First-principles data

Compound  Symmetry  Method  Remark  Result
CdZn3S4  P-43m  ensemble Monte Carlo (on r²SCAN's valleys corrected by HSE06)  -  relative decrease in electron velocity between the peak-velocity field and twice that field 36 %; electron vd,max 1.92 10⁷ cm/s; field E at which electron vd reaches 90% of v_max 53 kV/cm; electron drift mobility in the field direction from Monte Carlo simulation 510 cm2/V·s; electric field at peak electron drift velocity 68 kV/cm; ensemble-averaged electron energy at a field strength of 100 kV/cm 0.899 eV
Cu2MgSiTe4  I-42m  ensemble Monte Carlo (on r²SCAN's valleys corrected by HSE06)  -  relative decrease in electron velocity between the peak-velocity field and twice that field 16 %; electron vd,max 0.63 10⁷ cm/s; field E at which electron vd reaches 90% of v_max 22 kV/cm; electron drift mobility in the field direction from Monte Carlo simulation 420 cm2/V·s; ensemble-averaged electron energy at a field strength of 20 kV/cm 0.067 eV; average electron velocity over the first 50 nm at 20 kV/cm 0.50 10⁷ cm/s
kesterite Ag₂ZnGeS₄  I-4, #82  ensemble Monte Carlo (on r²SCAN's valleys corrected by HSE06)  -  relative decrease in electron velocity between the peak-velocity field and twice that field 27 %; electron vd,max 1.657 10⁷ cm/s; field E at which electron vd reaches 90% of v_max 37 kV/cm; electron drift mobility in the field direction from Monte Carlo simulation 590 cm2/V·s; electric field at peak electron drift velocity 51 kV/cm; ensemble-averaged electron energy at a field strength of 100 kV/cm 0.490 eV
BaPd2S4  P21/m  ensemble Monte Carlo (on r²SCAN's valleys corrected by HSE06)  -  relative decrease in electron velocity between the peak-velocity field and twice that field 18 %; electron vd,max 0.58 10⁷ cm/s; field E at which electron vd reaches 90% of v_max 93 kV/cm; electron drift mobility in the field direction from Monte Carlo simulation 72 cm2/V·s; ensemble-averaged electron energy at a field strength of 20 kV/cm 0.044 eV; average electron velocity over the first 50 nm at 20 kV/cm 0.13 10⁷ cm/s
chalcopyrite cadmium silicon arsenide  I-42d, #122  ensemble Monte Carlo (on r²SCAN's valleys corrected by HSE06)  -  relative decrease in electron velocity between the peak-velocity field and twice that field 17 %; electron vd,max 1.44 10⁷ cm/s; field E at which electron vd reaches 90% of v_max 4.1 kV/cm; electron drift mobility in the field direction from Monte Carlo simulation 4000 cm2/V·s; ensemble-averaged electron energy at a field strength of 100 kV/cm 0.534 eV; average electron velocity over the first 50 nm at 100 kV/cm 3.82 10⁷ cm/s
ZnBeSi₂N₄  I-4, #82  ensemble Monte Carlo (on r²SCAN's valleys corrected by HSE06)  -  relative decrease in electron velocity between the peak-velocity field and twice that field 12 %; electron vd,max 2.38 10⁷ cm/s; field E at which electron vd reaches 90% of v_max 280 kV/cm; electron drift mobility in the field direction from Monte Carlo simulation 860 cm2/V·s; ensemble-averaged electron energy at a field strength of 100 kV/cm 0.073 eV; average electron velocity over the first 50 nm at 100 kV/cm 1.54 10⁷ cm/s
MgCdGe2P4  I-4  ensemble Monte Carlo (on r²SCAN's valleys corrected by HSE06)  -  relative decrease in electron velocity between the peak-velocity field and twice that field 7 %; electron vd,max 0.686 10⁷ cm/s; field E at which electron vd reaches 90% of v_max 62 kV/cm; electron drift mobility in the field direction from Monte Carlo simulation 250 cm2/V·s; ensemble-averaged electron energy at a field strength of 100 kV/cm 0.095 eV; average electron velocity over the first 50 nm at 100 kV/cm 0.69 10⁷ cm/s
InSiS₃  P-31m, #162  ensemble Monte Carlo (on r²SCAN's valleys corrected by HSE06)  -  relative decrease in electron velocity between the peak-velocity field and twice that field 33 %; electron vd,max 1.25 10⁷ cm/s; field E at which electron vd reaches 90% of v_max 54 kV/cm; electron drift mobility in the field direction from Monte Carlo simulation 260 cm2/V·s; electric field at peak electron drift velocity 72 kV/cm; ensemble-averaged electron energy at a field strength of 100 kV/cm 0.302 eV
RhSbAs  P2₁/c, #14  ensemble Monte Carlo (on r²SCAN's valleys corrected by HSE06)  -  relative decrease in electron velocity between the peak-velocity field and twice that field 14 %; electron vd,max 0.75 10⁷ cm/s; field E at which electron vd reaches 90% of v_max 14 kV/cm; electron drift mobility in the field direction from Monte Carlo simulation 710 cm2/V·s; ensemble-averaged electron energy at a field strength of 100 kV/cm 0.233 eV; average electron velocity over the first 50 nm at 100 kV/cm 0.81 10⁷ cm/s
α-zinc thioaluminate  -  ensemble Monte Carlo (on r²SCAN's valleys corrected by HSE06)  -  relative decrease in electron velocity between the peak-velocity field and twice that field 23 %; electron vd,max 1.39 10⁷ cm/s; field E at which electron vd reaches 90% of v_max 190 kV/cm; electron drift mobility in the field direction from Monte Carlo simulation 160 cm2/V·s; electric field at peak electron drift velocity 270 kV/cm; ensemble-averaged electron energy at a field strength of 100 kV/cm 0.060 eV
CaHg₂Te₃  Cc, #9  ensemble Monte Carlo (on r²SCAN's valleys corrected by HSE06)  -  relative decrease in electron velocity between the peak-velocity field and twice that field 28 %; electron vd,max 1.09 10⁷ cm/s; field E at which electron vd reaches 90% of v_max 15 kV/cm; electron drift mobility in the field direction from Monte Carlo simulation 730 cm2/V·s; electric field at peak electron drift velocity 19 kV/cm; ensemble-averaged electron energy at a field strength of 100 kV/cm 0.813 eV
RuAsTe  P2₁/c, #14  ensemble Monte Carlo (on r²SCAN's valleys corrected by HSE06)  -  relative decrease in electron velocity between the peak-velocity field and twice that field 13 %; electron vd,max 0.62 10⁷ cm/s; field E at which electron vd reaches 90% of v_max 46 kV/cm; electron drift mobility in the field direction from Monte Carlo simulation 190 cm2/V·s; ensemble-averaged electron energy at a field strength of 100 kV/cm 0.136 eV; average electron velocity over the first 50 nm at 100 kV/cm 0.67 10⁷ cm/s
MgZn4O5  P3m1  ensemble Monte Carlo (on r²SCAN's valleys corrected by HSE06)  -  relative decrease in electron velocity between the peak-velocity field and twice that field 21 %; electron vd,max 2.26 10⁷ cm/s; field E at which electron vd reaches 90% of v_max 280 kV/cm; electron drift mobility in the field direction from Monte Carlo simulation 380 cm2/V·s; electric field at peak electron drift velocity 420 kV/cm; ensemble-averaged electron energy at a field strength of 100 kV/cm 0.060 eV
Y2MgTe4  Fd-3m  ensemble Monte Carlo (on r²SCAN's valleys corrected by HSE06)  -  relative decrease in electron velocity between the peak-velocity field and twice that field 26 %; electron vd,max 1.09 10⁷ cm/s; field E at which electron vd reaches 90% of v_max 64 kV/cm; electron drift mobility in the field direction from Monte Carlo simulation 170 cm2/V·s; electric field at peak electron drift velocity 84 kV/cm; ensemble-averaged electron energy at a field strength of 100 kV/cm 0.478 eV
Zn3BeS4  R3m  ensemble Monte Carlo (on r²SCAN's valleys corrected by HSE06)  -  relative decrease in electron velocity between the peak-velocity field and twice that field 21 %; electron vd,max 1.54 10⁷ cm/s; field E at which electron vd reaches 90% of v_max 61 kV/cm; electron drift mobility in the field direction from Monte Carlo simulation 410 cm2/V·s; electric field at peak electron drift velocity 85 kV/cm; ensemble-averaged electron energy at a field strength of 100 kV/cm 0.237 eV
CuScSe₂  C2/m, #12  ensemble Monte Carlo (on r²SCAN's valleys corrected by HSE06)  with imaginary phonons left out, with couplings borrowed from higher states  relative decrease in electron velocity between the peak-velocity field and twice that field 21 %; electron vd,max 0.59 10⁷ cm/s; field E at which electron vd reaches 90% of v_max 150 kV/cm; electron drift mobility in the field direction from Monte Carlo simulation 55 cm2/V·s; electric field at peak electron drift velocity 230 kV/cm; ensemble-averaged electron energy at a field strength of 20 kV/cm 0.043 eV